{"formula": "Zn₅S₃SeTe(100) surface", "sg": "Imm2, orthorhombic", "case": "5.9 Å slab", "xc": "HSE", "EA [eV]": 3.40}